Computed values

amorphous In-Ga-Zn oxide (In:Ga:Zn = 2:2:1), O atom (bonded to 3 Ga at 1.83 to 1.89 Å), defect-free, quenched sample 2 by r²SCAN (remark: such values missed their lab check; a learned potential made the glass) -> ¹⁷O QCC (C_Q) 5.19 MHz, η_Q 0.07
gas-phase dissociative electron attachment e⁻ + Ir(acac) → Ir + acac⁻, acac: acetylacetonato by r²SCAN-D4//ωB97X-D3(BJ) (remark: not checked against measurements; includes a large, rough spin-orbit shift) -> thermodynamic threshold energy at 0 K 0.73 eV
clean (0001) surface of ruthenium, reaction RuO4 → RuO3* + O* at a full inhibitor layer of acetic acid (bound by AcOH → C2H3O2* + ½ H2; 7.6 per nm²), 1.57 nm² cell, gas at 10 Pa by transition-state theory on r²SCAN+rVV10 (remark: not checked against measurements; each molecule is taken to wait as the bound ion; no saddle was found; the adsorbed precursor is ionized, so this holds only at about one per cell; the inhibitors move aside, over an unknown barrier; the product can fall back, so it assumes a further step that takes 1 s; the products lie above the transition state; with estimated vibrations) -> base-10 logarithm of the per-site net rate in s⁻¹ at 150 °C, assuming no competing reactions -11.2, base-10 logarithm of the per-site net rate in s⁻¹ at 250 °C, assuming no competing reactions -10.5, base-10 logarithm of the per-site net rate in s⁻¹ at 350 °C, assuming no competing reactions -10.9
non-crystalline In2O3, In atom (bonded to 7 O; 3.45 Å from the defect) at an O vacancy holding two H (charge +2; as one H on metal and a hydroxyl; the missing O was bonded to 4 In; nearest metals In at 2.1 Å, In at 2.5 Å, In at 2.8 Å, In at 2.9 Å and In at 3.5 Å) by HSE06 on r²SCAN geometries (remark: such values missed their lab check, which had only other elements; a learned potential made the glass) -> quadrupole coupling constant C_Q of ¹¹⁵In 107 MHz
elementary step HCOO* → CO2* + H* on CO-covered Rh(111) with 6.0 preadsorbed CO per nm², 1.01 nm² cell by harmonic transition-state theory on optB88-vdW//rev-vdW-DF2 (remark: the same calculation in rev-vdW-DF2 missed its lab check on clean surfaces' barriers; the barrier may be too high, as the path starts above the reactants' lowest state) -> log10 of the forward rate constant in s⁻¹ at 200 °C 3.0, log10 of the forward rate constant in s⁻¹ at 300 °C 5.0, log10 of the forward rate constant in s⁻¹ at 400 °C 6.3, log10 of the site-normalized backward rate constant in s⁻¹ at unit coverages, 300 °C 3.0
H-loss channel forming CHF2CHCF3⁻ in DEA to gaseous CF3CH2CHF2, parent molecule: 1,1,1,3,3-pentafluoropropane by CCSD(T)//ωB97X-D3(BJ) (remark: not checked against measurements) -> thermodynamic threshold energy at 0 K 2.11 eV
CuCl2(001) slab, ligand transfer Cl* + H(Me2amd) → Me2amd* + HCl (Me2amd = N,N'-dimethylacetamidinate), which hands Me2amd to a top Cu atom (originally bonded to 4 Cl), 1.67 nm² cell by r²SCAN+rVV10 (remark: a lower magnetic state may exist; a surface atom is also pulled from its site; its electronic state is in doubt; the product has a lower form) -> r(N–Cu) for the newly formed bond, product 1.96 Å
In-Ga-O in the amorphous phase (In:Ga at. ratio 2:1), O atom (neighbours Ga at 1.88 Å (which has 5 O), In at 2.05 Å (6 O), In at 2.18 Å (6 O); 2.75 Å from the defect) at interstitial H (charge -1; as H on metal; nearest metals Ga at 1.5 Å, Ga at 2.6 Å, Ga at 2.9 Å, In at 2.9 Å and In at 3.3 Å) by r²SCAN (remark: such values missed their lab check; a learned potential made the glass; usually not the lowest form at this charge; includes a lasting rearrangement of the glass) -> ¹⁷O QCC (C_Q) 3.88 MHz, η_Q 0.57
bare Ru(0001) as against amorphous HfO2 with 6.7 × 10¹⁴ OH/cm², initial uptake of tricarbonyl(trimethylenemethane)ruthenium after the inhibitor acetic acid (100 Pa; a full layer wherever it stays), precursor at 10 Pa by transition-state theory on optB88-vdW//r²SCAN+rVV10 (no better than guessing on published processes) (remark: r2SCAN+rVV10 missed its lab check on sticking probabilities; first steps on ideal surfaces, not a film's selectivity; one patch of a glass that a learned potential made; this approach missed its lab check on selectivity; uptake on HfO2 may be too high; uptake on Ru(0001) is rough) -> orders of magnitude by which uptake on Ru(0001) is faster than on HfO2 at 150 °C -8.2, orders of magnitude by which uptake on Ru(0001) is faster than on HfO2 at 250 °C -6.8, orders of magnitude by which uptake on Ru(0001) is faster than on HfO2 at 350 °C -5.8
initially bare NiSi(010), in the setting Pnma, whose b is the shortest axis, after adsorbing 0.9 I per nm², 1.13 nm² cell by r²SCAN+rVV10 (remark: the starting surface has a lower form) -> work function (WF) 4.91 eV, work function change relative to the unmodified surface 0.12 eV
titanium(III) nitride (Fm-3m, cubic), in tension along [100], other stresses relaxed by RPBE (remark: not checked against measurements; in r2SCAN an instability sets in before the peak) -> nominal tensile strain at the stress maximum 12.5 %
gas-phase dissociation SnH2(NMe2) → SnH2 + NMe2 by B2GP-PLYP-D3(BJ)//ωB97X-D3(BJ) (remark: not checked against measurements) -> BDE at 0 K 1.64 eV